According to r²SCAN, N_O in monoclinic zirconia (on the O site with 3 Zr neighbours at a mean 2.09 Å, net spin 1 μB at charge +2 and 0 μB at charge +1, in a metastable form at charge +2) (remark: one charge is never the lowest (negative U); such values missed their lab check) has an emission FWHM at 0 K for electron capture in charge state +2 of 0.59 eV.

At the ωB97M-V/SMD//B3LYP-D4 with no outer waters level, the aqueous equilibrium [Cu(CN)2(H2O)]⁻ + CN⁻ ⇌ [Cu(CN)3]²⁻ + H2O (ligand, in any protonation state: cyanide) (remark: this method missed its lab check; the method's mean absolute error on like measurements is 9.3 log units) shows a log10 of the complex formation constant at 25 °C of 6.6 and a standard reaction Gibbs energy at 25 °C of -37.4 kJ mol⁻¹.

At the r2SCAN+rVV10 level, the etch step (*Ge)GeH2Cl + H2O(g) → *GeH + GeH2Cl(OH)(g) (H2O breaking the last Ge-Ge back bond) on Ge(111), with one H on each top Ge atom (1.25 nm² cell) shows a dipole change Δμ per cell along the outward surface normal (TS minus starting surface) of 0.48 e Å, a Hirshfeld (stockholder) charge of the reacting oxygen atom in the activated complex of -0.16 e, a Hirshfeld (stockholder) charge of the reacting hydrogen atom in the activated complex of 0.09 e and an outward surface dipole change per cell from before to after the step, with any gas-phase product removed of 0.17 e Å.

At the PBEsol on HSE06 geometries level, Sb on Hf's site in HfZrO4 [Pc] (polar orthorhombic phase, Hf and Zr in alternate (001) planes, charge 0, spin 1/2, about C1 symmetry, nucleus: O with 1 Hf at 2.06 Å, 1 Sb at 2.08 Å and 1 Zr at 2.19 Å, 2.08 Å from the atom with the most spin) (remark: this charge is never the stable one) shows a ¹⁷O hyperfine coupling (Axx + Ayy + Azz)/3 of -32.4 MHz, an A_dip(¹⁷O) (A∥ = A_iso + 2A_dip) of -10.4 MHz, a ¹⁷O quadrupolar coupling constant CQ of -3.48 MHz and a N↑ − N↓ in the atom's Voronoi cell of 0.067 electrons.

At the r²SCAN level, Ir migration by the vacancy mechanism in Ni3Si [Pm-3m] (on Ni's site, paired with a vacancy of Ni) shows a net Bader charge of the Ir atom in the transition state of -1.15 e, a m_Ir at the TS of 0 μ_B, a saddle-point relaxation volume of 2.9 Å³, a nearest iridium-silicon distance at the transition state of 2.29 angstrom and a nearest iridium-nickel distance at the transition state of 2.45 angstrom.

According to r²SCAN, a Ga atom (neighbours O at 1.82, 1.83, 1.83 and 1.98 Å; nearest metal Ga at 3.00 Å; 4.38 Å from the defect) at an O vacancy with one H 3.2 Å away (charge 0; as H on metal; the missing O was bonded to 2 Ga and 1 Zn; the metals nearest to the vacant site are Ga at 1.6 Å, Zn at 1.7 Å, Zn at 2.6 Å, Ga at 3.1 Å and Ga at 3.2 Å) in amorphous Ga-Zn-O with Ga:Zn = 1:1 (remark: not checked against measurements; a learned potential made the glass; this method's Ga and In couplings were 30 to 70% too small in two measured radicals; the isotropic part lacks core polarization; this form is never the stable one in HSE06) has an A_iso(⁶⁹Ga) of 22.5 MHz, a principal ⁶⁹Ga hyperfine coupling constant of smallest magnitude of 20.9 MHz, a principal ⁶⁹Ga HFCC (middle in magnitude) of 21.1 MHz and a ⁶⁹Ga hyperfine coupling Azz (largest-magnitude principal value) of 25.5 MHz.

According to r2SCAN with semicore states, an O atom (bonded to 3 In and 1 Zn at 2.09 to 2.19 Å) in amorphous multicomponent oxide with In, Ga and Zn cations in a mole ratio of 3:1:1 (defect-free, quenched sample 6) (remark: such values missed their lab check; a learned potential made the glass) has a ¹⁷O quadrupole coupling C_Q (eQV_zz/h) of -1.80 MHz.

At the harmonic transition-state theory on optB88-vdW//rev-vdW-DF2 level, the surface reaction RuO4* → RuO3* + O* on CsCl-type RuSi (110), Ru/Si-terminated, carrying 14.4 Si per nm² beforehand (0.97 nm² cell) (remark: the same calculation in rev-vdW-DF2 missed its lab check on clean surfaces' barriers; the surface itself rearranges; the layer rearranges into a higher form than its reference, and a lower one may exist; it may split as it lands; the barrier may be far too high, as the top wasn't joined to the reactant; no saddle, as the path falls straight to the products; may be too fast, as any rise to the separated fragments isn't counted; further bonds break past the saddle) shows a log10 of the rate constant of the forward reaction in s⁻¹ at 200 °C of 5.7, a log10 of the rate constant of the forward reaction in s⁻¹ at 300 °C of 6.9 and a log10 of the rate constant of the forward reaction in s⁻¹ at 400 °C of 7.8.

At the HSE06 (relaxed in HSE06) level, substitutional F on the O site in amorphous In-Ga-O (In:Ga = 1:2) (at an O site originally bonded to Ga at 1.86 Å, Ga at 1.87 Å, Ga at 2.06 Å) (remark: a learned potential made the glass; not checked against measurements; one site in one model) shows a Fermi level, counted upwards from the conduction band minimum, at which the ion takes two electrons and parts into a neutral O vacancy and a distant ion (charge +1) of 0.73 eV.

At the HSE06 level, Li_Be–V_Be in wurtzite beryllium oxide (in its lowest form at each charge) (remark: the pair may not be bound; not checked against measurements) shows a variation in defect formation energy with Fermi level at the top of the valence band, charge state -2, isotropic volume change of -1.5% of 195 meV, a variation in defect formation energy with Fermi level at the top of the valence band, charge state -2, isotropic volume change of +1.5% of -202 meV, an E_form(ε_biax = -2%) − E_form(ε_biax = 0), (001) plane, q = -2, EF = EV of 530 meV, an E_form(ε_biax = +2%) − E_form(ε_biax = 0), (001) plane, q = -2, EF = EV of -825 meV, a change in defect formation energy at -1% strain under uniaxial stress along [100] for charge state -2, most favorable orientation, Fermi level at the VBM of 114 meV and a change in defect formation energy at +1% strain under uniaxial stress along [100] for charge state -2, most favorable orientation, Fermi level at the VBM of -157 meV.

According to DD-r2SCAN, Co_Ti in tetragonal strontium titanate (net spin 4 μB at charge -1 and 3 μB at charge -2) (remark: a real capture probably passes through an excited state; depends on the cell's size; may include a distortion of the host itself; from an extrapolated curve; such barriers missed their lab check, and real ones can be far lower) has a ΔEb for hole capture, q = -2 (classical, from potential energy curves along the configuration coordinate) of 0.41 eV.

According to LC-ωPBE-D3(BJ)/SMD//B3LYP-D4, H3O⁺-mediated hydrolytic cleavage of the Si–Si bond in the silicon model cluster Si(SiH3)2F-SiH3 in aqueous acid (3 further explicit waters, etchant at 1 mol/L, associative path) (remark: this method missed its lab check; no saddle was found, so a constrained structure stands in for it; probably too high, as the hydronium must stay beside the bond) has a free energy of the Si–O bond-forming transition state TS1 relative to the isolated reactants at 25 °C of 110.0 kJ mol⁻¹.

At the HSE06 level, Li_Ga–Mn_Ga in alpha-gallium nitride (charge -2, spin 2, about Cs symmetry, nucleus: Ga with 4 N at 1.92 to 1.96 Å, 3.2 Å from the atom with the most spin, mean of 2 alike) shows a ⁶⁹Ga quadrupole coupling constant of -6.31 MHz, a ηQ of 0.57, a N↑ − N↓ in the atom's Voronoi cell of 0.010 electrons, a PAW-sphere s spin population of the atom of 0.002 electrons, a p-projected spin magnetization within the atom's PAW sphere of 0.004 electrons and a d-orbital spin population in the atom's PAW sphere of 0.003 electrons.

At the RPBE level, Pt2 cluster adsorbed on clean RuAl(110) (lowest form found, unreacted with the surface) (remark: the same calculation in r2SCAN+rVV10 missed its lab check) shows a binding energy per atom relative to isolated adatoms (positive = bound) of -0.01 eV, an energy to remove one atom from the cluster as an isolated adatom of -0.02 eV, an E_form per atom (vs. bulk metal) of -0.02 eV and a per-atom atomization energy of the supported cluster, to free atoms and the bare surface of 4.85 eV.

At the G0W0@ωB97X-D3(BJ)//ωB97X-D3(BJ) level, gaseous GaCl2(AsH3) (name: (arsine)dichlorogallium) (remark: not checked against measurements) shows a vertical ionization energy from occupied level 7 (counted from the HOMO, degenerate levels as one) of 12.3 eV, a vertical ionization energy from occupied level 8 (counted from the HOMO, degenerate levels as one) of 12.5 eV, a vertical ionization energy from occupied level 9 (counted from the HOMO, degenerate levels as one) of 14.7 eV, a vertical ionization energy from occupied level 10 (counted from the HOMO, degenerate levels as one) of 14.8 eV, a vertical ionization energy from occupied level 11 (counted from the HOMO, degenerate levels as one) of 15.2 eV and a vertical ionization energy from occupied level 12 (counted from the HOMO, degenerate levels as one) of 22.2 eV.

According to ωB97M-V/SMD//B3LYP-D4, the aqueous cleavage of the Ge-O bond of Ge(OH)3-OSiH3 (a cluster model of SiGe's oxide) by OH⁻ (1 further explicit water, etchant at 1 mol/L, associative path) (remark: this method missed its lab check; the change with temperature is unreliable; with so few waters the barrier may be far off) has a Gibbs free energy barrier at 80 °C (largest rise from the reactants or any preceding minimum) of 33.7 kJ mol⁻¹ and a per-bond log10 TST rate (rate in s⁻¹) for 1 M etchant at T = 80 °C of 7.9.

According to r2SCAN+rVV10//rev-vdW-DF2, the reaction Ni(CH2CHCH2)(Cp)* → Ni(Cp)* + CH2CHCH2* on Si-terminated NiSi2(111) precovered with 5.2 I per nm² (1.15 nm² cell) (remark: the same calculation in rev-vdW-DF2 missed its lab check on clean surfaces' barriers; it binds differently on the clean surface) has a ΔEa,app (covered − clean), with gas-phase reference states of 0.81 eV.

At the optB88-vdW//rev-vdW-DF2 level, the reaction TiI4* + Al* → TiI3* + AlI* on Al-terminated γ-TiAl(110) precovered with 17.5 Al per nm² (1.37 nm² cell) (remark: the same calculation in rev-vdW-DF2 missed its lab check on clean surfaces' barriers; an adsorbed state may be short-lived; it may split as it lands) shows a transition-state energy relative to the separately adsorbed reactants of 0.23 eV.

According to r2SCAN on r2SCAN+rVV10 geometries, a C atom (in C8H21N2Si; bonded to 3 H and C; one of 4 alike) of reacted SiH2(NEt2)2 (split into C8H21N2Si (on O) and H (on Mo)) on Mo(110)-(2×1) with 0.5 ML of O in threefold hollow sites (coverage 0.55 per nm²) (remark: other products may be lower; the hole is probably overscreened in this small cell) has a Bader charge on C in the core-hole state, including the charge of the hole of -1.09 e and an extra electrons in the adsorbate's Bader volumes with the core hole relative to the ground state (overestimate of charge transfer) of 0.21.

According to ωB97X-D3(BJ), the activated complex of the gas-phase reaction in which Si2Cl6 silylates Ga(CH3)3 to yield Ga(SiCl3)(CH3)2 and SiCl3CH3 (singlet path) has a length of the developing silicon–carbon bond of 2.23 angstrom and a BO_Mayer(Si–C) of the forming bond of 0.56.

At the rev-vdW-DF2 level, an ordered monolayer of the amine C4H11N (R-NH2 → RNH2*, R = butyl) on bare CoSi2(111), ending in a Si-Co-Si trilayer (remark: this kind of calculation missed its lab check; at one density or more, not every molecule is bonded to the surface) shows a SAM packing density with the lowest energy per adsorbate (3.28 vs 4.1 vs 5.47) of 3.28 molecules/nm².

At the ωB97M-V/SMD//B3LYP-D4 level, the aqueous cleavage of the Sn-O bond of Sn(OH)F2-OSn(OH)3 (a cluster model of SnO2) by water (3 further explicit waters, in pure water, hydrolysis) (remark: this method missed its lab check; the change with temperature is unreliable; the metal has fewer neighbors than in many solids, so may react far more easily than its film; the metal may hold too few waters; ωB97M-V's barriers on metals are below measured ones; forms with a further bridge, which can be much lower, were left out) shows a Gibbs free energy barrier at 80 °C (largest rise from the reactants or any preceding minimum) of 51.6 kJ mol⁻¹, a log₁₀(k_TST/s⁻¹) per bond (pure H₂O, 80 °C) of 5.2, a Gibbs free energy barrier at 160 °C (largest rise from the reactants or any preceding minimum) of 52.2 kJ mol⁻¹ and a log₁₀(k_TST/s⁻¹) per bond (pure H₂O, 160 °C) of 6.7.

According to r²SCAN, a Si dangling bond (backed by three Si, a centre of the Pb family) near the interface of interface between SiO2 and Si(001) (0.9 Å into the Si from interface 1, total charge 0, reaction: Si-F + H2O → Si-OH + HF) (remark: one path at one site in one model; not checked against measurements) has a TS energy vs. isolated neutral passivated site + H2O(g) of 1.09 eV.

According to r2SCAN+rVV10, acetylacetone (enol) adsorbed on α-cristobalite SiO2(101) with 4.9 Si-H per nm² (coverage 0.61 per nm², reacted: C5H9O2 (with H from the surface, on Si)) (remark: not checked against measurements; other products may be lower) has a ΔE_ads, reactive, from the gas phase (exothermic < 0) of -1.49 eV.